[GAM] Y3PtPd2In3 in P-62m, (10-10) surface, 13.1 Å film (remark: doubtful: it includes the strain energy of another functional's geometry): surface formation energy = 1.23 J/m2
[DFT (PBEsol)] Ti₇C₃N₄ in #166, B_N (site 2 of 2), 25% B: density of states within about 0.4 eV of the Fermi energy = 0.339 states/eV per atom
[r2SCAN meta-GGA] EuAg₄In₈ in #12, neutral V_In (site 2 of 4), 26-atom cell, from the pure elements (remark: doubtful: it includes the strain energy of another functional's geometry): E_form = 0.26 eV
[WC] LaCo2Zn5, (010) film, about 7 Å thick (on the ordered crystal's own axes), with Ga for the outermost Zn: WF = 4.03 eV
[r2SCAN meta-GGA] Hf₂FePtSb₂ in #122: elastic tensor component C13 = 98.24 GPa, elastic tensor component C33 = 260.6 GPa, elastic tensor component C44 = 75.50 GPa, Poisson's ratio from the Hill-averaged bulk and shear moduli = 0.287, longitudinal acoustic velocity (polycrystalline average) = 4.623 km/s, polycrystalline transverse sound velocity = 2.527 km/s
[r2SCAN meta-GGA] MgIn2GeO6 in R3, P substituting for O (site 2 of 2), 1 in 24: M_tot per cell = 1 μB, largest atomic spin magnetic moment = 0.389 μB
[r²SCAN+D3(BJ)-ATM] Y₅InSe₄(1 0 0) surface in #87, 9.2 Å film: density of states within about 0.2 eV of the Fermi energy = 0.403 states/eV per atom
[r2SCAN meta-GGA] CsZnCdBO₃Cl₂ in #146: average volume per atom = 25.0 Å³/atom